First-principles data

Si5C in P3m1, +1.6% biaxial strain in the (0001) plane, other dimensions held by Tersoff (force field) -> strain-induced change in total energy 6.789 meV per atom, mean biaxial stress (tension positive) 4.023 GPa
AuMg$_{3}$Pt$_{2}$ in P4/mmm, tetragonal, -1.5% biaxial strain in the (110) plane by PET-OMAD-S (machine-learned potential) -> strain-induced change in total energy 4.180 meV per atom, mean biaxial stress (tension positive) -2.889 GPa